Simulation summary

Calculations on the etch step (*N)3SiF + HF(g) + NH3(g) → (*N)2SiF2 + *NH + NH3(g) (HF breaking the Si-N back bond, with NH3 as the proton's relay) on β-Si3N4(10-10) with 4.5 NH2 and 4.5 NH per nm² (1.32 nm² cell) with HSE06-D3(BJ)//r²SCAN+rVV10 with a CCSD(T) cluster correction (remark: r2SCAN+rVV10 missed its lab check on barriers) yield an activation energy from the adsorbed state of 1.30 eV, an ETS (relative to separated reactants) of 0.08 eV and a reverse activation barrier with respect to the adsorbed final state of 0.76 eV.
With rev-vdW-DF2//r²SCAN+rVV10, we obtain for the reaction SnH3* → SnH2* + H* (decomposition of an adsorbed fragment; the group's H moves to a surface Si atom that is three or more bonds from its site, and its Sn atom bonds to a surface Si atom that is two bonds from its site) at the two atoms of one dimer (Si-SnH3 and Si-H) on Si(001)-(2×1), bare except at the reaction site (cell cross-section 2.36 nm² parallel to the surface) (remark: r2SCAN+rVV10 missed its lab check on barriers; a state with two lone dangling bonds may have a lower, spin-polarized form) an activation energy of 0.13 eV and a reverse activation barrier Ea(rev) of 0.98 eV.
Calculations on the reaction Al(CH3)2* → AlCH3* + CH3* (decomposition of an adsorbed fragment; the group's CH3 moves to a surface Ga atom that is bonded to its site, and its Al atom bonds to a surface P atom that is two bonds from its site) at two bonded surface atoms (Ga-CH3 and P-Al(CH3)2) on (110)-oriented GaP surface, otherwise free of adsorbates (calculated in a cell of 1.25 square nanometers) with rev-vdW-DF2//r²SCAN+rVV10 (remark: r2SCAN+rVV10 missed its lab check on barriers; the surface rearranged as it relaxed) yield an E_act, referenced to the start of the path of 0.39 eV and a reverse activation barrier Ea,r of 0.18 eV.
With HSE06-D3(BJ)//r²SCAN+rVV10 with a ωB97M-V cluster correction, we obtain for the etch step (*O)3Si(OH) + HCl(g) → (*O)3SiCl + H2O(g) (HCl replacing OH) on non-crystalline SiO2 with free OH at an areal density of 1.4 nm⁻² (Si site, reactant r(Si-O) = 1.62, 1.64, 1.64, 1.66 Å, rupture of the 1.62 Å bond, A_cell = 1.45 nm²) (remark: r2SCAN+rVV10 missed its lab check on barriers; one patch of a glass that a learned potential made; one site of one small amorphous model; other bonds change too; the surface is metastable, as it has a lower form) an activation energy from the adsorbed state of 1.29 eV and a max(E_later − E_earlier) over all pairs of states on the reaction pathway, desorption included of 1.29 eV.
Calculations on the etch step (*Si)3CH + I(g) → (*Si)3C• + HI(g) (I• taking H) on 4H-SiC(000-1) slab whose top C atoms each carry one H (simulation cell with a 0.98 nm² cross-section parallel to the surface) with HSE06-D3(BJ)//r²SCAN+rVV10 (remark: this method missed its lab check on barriers; its electronic state is in doubt; no saddle was found; on the hexagonally stacked one of this polytype's two terraces; semilocal DFT tends to lower or remove radicals' barriers; the gas has taken charge in one state, which semilocal DFT tends to put too low) yield an activation energy from the adsorbed state of 1.61 eV.
Calculations on the reaction Si-O + NH3 → Si-NH2 + H-O of one molecule with one Si-O bond in a-HfSiO4 (one representative 1.59 Å Si–O bond in a 157° Si–O–Hf linkage, with 4 O ligands on the attacked Si and 1 Si and 1 Hf on the leaving O) with r²SCAN on r²SCAN+rVV10 geometries (remark: barely checked against measurements; a learned potential made the glass; other bonds change too; probably about 0.2 eV too low, to judge by coupled cluster on molecules; the search is unsure in glasses with a metal; includes the molecule's move from another atom, where it may react more easily; the attacked bond doesn't fully break; a higher saddle may lie on the way) yield an activation energy relative to the molecule's lowest-energy state next to the bond of 3.29 eV.
With rev-vdW-DF2 on r²SCAN+rVV10 geometries, we obtain for the reaction Nb-O + H2 → Nb-H + H-O of one molecule with one Nb-O bond in a-Nb2O5 (one bond chosen for a low-lying TS, d(Nb–O) = 3.99 Å, ∠Nb–O–Nb = 55° and 167° from this bond, 6 O on the attacked Nb, 2 Nb on the leaving O) (remark: barely checked against measurements; a learned potential made the glass; other bonds change too; probably about 0.2 eV too low, to judge by coupled cluster on molecules; the search is unsure in glasses with a metal; reducing the cations instead may be far more favourable; the attacked bond doesn't fully break) an activation energy relative to the molecule's lowest-energy state next to the bond of 0.63 eV.
Calculations on the reaction O-Ta(NMe2)4* + H2O → O-Ta(NMe2)3(OH)* + HNMe2 (co-reactant's ligand exchange; following O-H* + Ta(NMe2)5 → O-Ta(NMe2)4* + HNMe2; the grafted Ta is bonded to two O of the surface) on hydroxylated monoclinic ZrO2(001), with 7.5 bridging OH per nm² (1.07 nm² cell) with r²SCAN+rVV10 (remark: this method missed its lab check on barriers; a higher saddle may lie on the way; the barrier may be largely the molecule's release from another site; the saddle covers only a later part of the step) yield an activation energy from the adsorbed state of 0.89 eV and an energy of the transition state with respect to the infinitely separated reactants of 0.13 eV.
Calculations on the ligand transfer F* + SiFCl3 → Cl* + SiF2Cl2, which hands Cl to a top Zn atom (originally bonded to 4 F and 1 O) on fluorinated w-ZnO(10-10) (11.9 F/nm²) (simulation cell with a 1.34 nm² cross-section parallel to the surface) with r²SCAN+rVV10 (remark: this method missed its lab check on barriers; the surface is metastable, as it has a lower form) yield an activation energy from the adsorbed state of 0.46 eV, an ETS relative to the separated reactants of -0.09 eV, a reverse barrier height referenced to the adsorbed products of 1.53 eV and a largest cumulative energy rise from any state to a later one on the reaction and desorption pathway of 0.53 eV.
With r²SCAN+rVV10, we obtain for the reaction S-H* + SiH3(NiPr2) → S-SiH3* + HNiPr2 (first ligand exchange) on Ge(100)-(2×1), with one SH and one H on each dimer, and every SH on the same side of the row (1.28 nm² cell) (remark: this method missed its lab check on barriers) an activation energy from the adsorbed state of 0.29 eV, a TS energy vs. separated reactants of -0.23 eV, an Eb,rev referenced to the adsorbed products of 0.72 eV and a max(Ej − Ei) over all states i and later states j of the reaction path, including the desorbed state of 0.44 eV.
With r²SCAN+rVV10, we obtain for the etch step *Al + *OH + HI(g) → *Al-I + H2O(g) (HI turning OH into H2O) on (10-10)-oriented AlN with one Al–OH bond per surface Al and one N–H bond per surface N (computational cell spanning 0.93 nm² in the surface plane) (remark: not checked against measurements; a higher saddle may lie on the way; no saddle was found; the surface is metastable, as it has a lower form) an activation barrier with respect to the path's initial configuration of 0.89 eV.
With RPBE//r²SCAN+rVV10, we obtain for the reaction P (second layer) + Si (top layer) → P (top layer) + Si (second layer) (direct exchange between the top two layers; the two bonded atoms swap places directly, with no adatom or vacancy to help) on clean Si(001)-2×1 with −1.5% in-plane biaxial strain (cell cross-section 2.29 nm² parallel to the surface) (remark: not checked against measurements; a higher saddle may lie on the way; its electronic state is in doubt) a forward activation energy, maximum minimum-to-transition-state rise of 1.23 eV and a reverse barrier (largest rise from a minimum to a saddle) of 1.86 eV.